Simulation summary

Q: What does RPBE-D3//r2SCAN+rVV10 give for EtOH adsorbed on amorphous Si3N4 with 4.3 NH2 and 4.3 NH per nm² (associative (non-dissociative) adsorption at 0.86 nm⁻²) (remark: not checked against measurements; one small patch, and a learned potential made the glass; the surface is metastable, as it has a lower form)?
A: The E_ads (negative for stable adsorption) is -0.81 eV.

Q: What does r2SCAN+rVV10 give for O2 on the wurtzite ZnO(10-10) facet, hydroxylated with 3.0 terminal and 3.0 bridging OH per nm² and carrying 3.0 H2O per nm² (associative (non-dissociative) adsorption at 0.75 nm⁻²) (remark: not checked against measurements)?
A: The E_ads (negative for stable adsorption) is -0.19 eV.

Task: estimate the rev-vdW-DF2//r2SCAN+rVV10 result for HF adsorbed on α-quartz SiO2(10-10) with 7.6 vicinal silanols per nm² (associative (non-dissociative) adsorption at 0.76 nm⁻²) (remark: the same calculation in r2SCAN+rVV10 missed its lab check).
Answer: E_ads (negative for stable adsorption) -0.62 eV

Task: estimate the HSE06-D3//r2SCAN+rVV10 result for AlMe2Cl adsorbed on fluorinated anatase TiO2(001), with 4.7 terminal F per nm² (associative (non-dissociative) adsorption at 0.78 nm⁻²) (remark: not checked against measurements; the real surface's reconstruction is left out; counts from the monomer, though the vapour can be largely dimers).
Answer: E_ads (negative for stable adsorption) -1.55 eV

Task: estimate the RPBE-D3//r2SCAN+rVV10 result for H2O adsorbed on the hydroxylated bixbyite Y2O3 (111) surface (3.1 bridging OH nm⁻²) (associative (non-dissociative) adsorption at 0.52 nm⁻²) (remark: not checked against measurements; at best metastable, as a reacted form is lower in r2SCAN+rVV10; a bond of the surface opens).
Answer: E_ads (negative for stable adsorption) -0.91 eV

Q: What does HSE06-D3//r2SCAN+rVV10 give for Hacac (enol) on bare MgO(100) (associative (non-dissociative) adsorption at 0.71 nm⁻²) (remark: at best metastable, as a reacted form is lower in r2SCAN+rVV10)?
A: The E_ads (negative for stable adsorption) is -1.08 eV.

Task: estimate the RPBE-D3//r2SCAN+rVV10 result for MoO2Cl2 on the Ge(100)-(2×1):Cl surface, one Cl on every dimer atom (associative (non-dissociative) adsorption at 0.78 nm⁻²) (remark: not checked against measurements).
Answer: E_ads (negative for stable adsorption) -0.36 eV

Q: What does RPBE-D3//r2SCAN+rVV10 give for tBuNH2 adsorbed on bare α-Al2O3(0001) (associative (non-dissociative) adsorption at 0.73 nm⁻²)?
A: The E_ads (negative for stable adsorption) is -2.06 eV.

Task: estimate the HSE06-D3//r2SCAN+rVV10 result for SiH2(NEt2)2 adsorbed on Si(111), with one H on each top Si atom (associative (non-dissociative) adsorption at 0.65 nm⁻²) (remark: not checked against measurements).
Answer: E_ads (negative for stable adsorption) -0.69 eV

Task: estimate the r2SCAN+rVV10//rev-vdW-DF2 result for NH3 adsorbed on a (111) rhodium surface already carrying 1.9 acetylacetonate groups per square nanometer (1.57 nm² cell, acac: acetylacetonate) (remark: the same calculation in rev-vdW-DF2 missed its lab check on clean surfaces; the slab's lower magnetic state isn't used).
Answer: adsorption energy (negative values indicate binding) -1.40 eV

Task: estimate the optB88-vdW//rev-vdW-DF2 result for CH3OH on CH2CHCH2-precovered Mo(110) (2.7 CH2CHCH2/nm²) (1.12 nm² surface supercell) (remark: the same calculation in rev-vdW-DF2 missed its lab check on clean surfaces).
Answer: adsorption energy (negative values indicate binding) -0.70 eV and ΔE_ads relative to the clean surface (positive = weaker adsorption) 0.17 eV

Task: estimate the ωB97M-V//r2SCAN+rVV10 result for octafluorocyclobutane adsorbed on hydroxylated monoclinic HfO2(-111), with 2.3 terminal OH, 2.3 bridging OH and 2.3 H2O per nm² (associative (non-dissociative) adsorption at 0.76 nm⁻²) (remark: not checked against measurements).
Answer: E_ads (negative for stable adsorption) -0.55 eV

Task: estimate the r2SCAN+rVV10 result for GaEt3 adsorbed on a free sheet of graphene (associative (non-dissociative) adsorption at 0.77 nm⁻²) (remark: not checked against measurements).
Answer: E_ads (negative for stable adsorption) -0.69 eV

Q: What does r2SCAN+rVV10 give for nitrogen atom bound to the bare copper(100) surface (adsorbate loading of 0.99 per nm²) (remark: this method missed its lab check)?
A: The E_ads (negative for stable adsorption) is -4.63 eV and the energy of adsorption from half an isolated N2 molecule is 0.16 eV.

Q: What does r2SCAN+rVV10 give for EtCOOH adsorbed on Co(0001), with a full layer of H in fcc hollows (associative (non-dissociative) adsorption at 1.19 nm⁻²) (remark: not checked against measurements)?
A: The E_ads (negative for stable adsorption) is -0.44 eV.

Task: estimate the RPBE-D3//r2SCAN+rVV10 result for AsH3 on 2×1-reconstructed Si0.5Ge0.5(100) with both atoms of each dimer capped by one H (associative (non-dissociative) adsorption at 0.82 nm⁻²) (remark: not checked against measurements; one random arrangement of the alloy).
Answer: E_ads (negative for stable adsorption) -0.22 eV

Q: What does r2SCAN+rVV10 give for atomic S adsorbed on Ru(0001), with a quarter layer of O in hcp hollows (2×2) (adsorbate loading of 0.99 per nm²) (remark: not checked against measurements)?
A: The E_ads (negative for stable adsorption) is -5.43 eV.

Task: estimate the RPBE//rev-vdW-DF2 result for CH3/Ni(111) (remark: the same calculation in rev-vdW-DF2 missed its lab check).
Answer: adsorption energy (negative values indicate binding) -1.49 eV and formation energy relative to CH4(g) and H2(g) 0.88 eV